DFT results

crystal  space group  case  theory  remark  result
ThGeS  I4/mmm  -  r²SCAN with spin–orbit coupling  The undoped crystal's own electrons and holes change the coefficient by 10 μV/K or more up to 10²¹ per cm³ at 300 K, up to 10²¹ at 600 K and up to 10²¹ at 900 K, and the second set's often at heavier doping and lower temperature too. Those values hang on the overlap, and on giving electrons and holes the same relaxation time. r2SCAN can close a real gap. HSE06 gives these bands no gap  S<sub>undoped</sub>(300 K) with DOS scattering 37 μV/K; S<sub>undoped</sub>(600 K) with DOS scattering 52 μV/K; S<sub>undoped</sub>(900 K) with DOS scattering 55 μV/K
Mg<sub>2</sub>VSbO<sub>6</sub>  R3  -  r²SCAN  -  Mg root mean square displacement (1D RMSD) at 0 K 0.049 Å; V root mean square displacement (1D RMSD) at 0 K 0.037 Å; Sb root mean square displacement (1D RMSD) at 0 K 0.028 Å; O root mean square displacement (1D RMSD) at 0 K 0.052 Å
Sr<sub>2</sub>ScWO<sub>6</sub>  R-3  -  HSE  -  optical permittivity ε<sub>opt</sub> 5.16; refractive index 2.27; birefringence Δn 0.030; below-gap reflectance 0.151; electronic polarizability volume 17.9 Å³ per formula unit
C2H6N4O4PRb  Fdd2  -  r²SCAN  signs depend on the cell's orientation  SHG coefficient d<sub>32</sub> -1.07 pm/V; SHG coefficient d<sub>31</sub> 0.84 pm/V; SHG coefficient d<sub>33</sub> 0.04 pm/V
BaSrAg<sub>2</sub>Se<sub>2</sub>F<sub>2</sub>  P4mm  -  r²SCAN with spin–orbit coupling  -  S<sub>undoped</sub>(900 K) -485 μV/K
CuPt-type InGaAs<sub>2</sub>  -  CB electrons  r²SCAN with spin–orbit coupling  The undoped crystal's own electrons and holes change the coefficient by 10 μV/K or more up to 10¹⁸ per cm³ at 600 K and up to 10¹⁹ at 900 K, and the second set's often at heavier doping and lower temperature too. Those values hang on the gap, and on giving electrons and holes the same relaxation time. r2SCAN usually makes a gap too narrow. HSE06 gives these bands a gap of 0.38 eV  Seebeck coefficient at 600 K and a carrier concentration of 1e+18 cm⁻³ -116 μV/K; Seebeck coefficient at 600 K and a carrier concentration of 1e+19 cm⁻³ -82 μV/K
MnOF  C2/m  -  HSE  -  optical permittivity ε<sub>opt</sub> 4.09; refractive index 2.02; birefringence Δn 0.601; below-gap reflectance 0.115; electronic polarizability volume 4.05 Å³ per formula unit
Cs<sub>5</sub>Nb<sub>2</sub>S<sub>4</sub>Cl<sub>9</sub>  Immm  -  r²SCAN+rVV10  without LO-TO splitting  highest-frequency Γ mode without LO–TO splitting 600 cm^-1